Simulation summary

With DFT-HSE06, we obtain for B_Ga-N_i in wurtzite gallium nitride (P63mc, no. 186) (charge 0, spin 1/2, about Cs symmetry, nucleus: N with 1 N at 1.35 Å and 3 Ga at 1.94 to 2.01 Å, 1.35 Å from the atom with the most spin) an isotropic part of the nitrogen-14 hyperfine tensor of 6.52 MHz, a ¹⁴N anisotropic hyperfine constant b (A∥ = a + 2b) of 12.4 MHz, a ¹⁴N nuclear quadrupole coupling constant of -2.80 MHz, an EFG asymmetry parameter η of 0.85, a Voronoi spin population of the atom of 0.225 electrons and a l = 0 projected spin population in the atom's PAW sphere of 0.005 electrons.
Calculations on B on Si's site in beta-Si3N4 (P63/m) (charge 0, spin 1/2, about Cs symmetry, nucleus: N with 1 B at 1.74 Å and 2 Si at 1.81 Å, with the most spin) with DD-PBE0 on HSE06 geometries yield an isotropic part of the nitrogen-14 hyperfine tensor of 31.1 MHz, a ¹⁴N anisotropic hyperfine constant b (A∥ = a + 2b) of 36.8 MHz, a ¹⁴N nuclear quadrupole coupling constant of 3.39 MHz and a Voronoi spin population of the atom of 0.743 electrons.